* Sn4GeSiC2 in Pm, +3% uniaxial strain along [100]: SevenNet-l3i5 (machine-learned potential) E(ε) − E(0) 3.429 meV/atom, uniaxial stress (tension positive) 1.550 GPa
* Ge1 O5 Sc2 in C2/c, monoclinic, +2% [010] uniaxial strain: PET-OMat-S (machine-learned potential) E(ε) − E(0) 2.768 meV/atom, uniaxial stress (tension positive) 3.399 GPa
* Ba2 La1 O6 Ta1 in R-3, rhombohedral, -0.75% [1-100] uniaxial strain: BEEF-vdW E(ε) − E(0) -0.422 meV/atom, uniaxial stress (tension positive) 0.138 GPa
* Ni7 W6 in R-3m, rhombohedral, (0001)-plane biaxial strain: +0.5%: PET-OMat-S (machine-learned potential) E(ε) − E(0) 0.943 meV/atom, mean in-plane stress (negative in compression) 2.309 GPa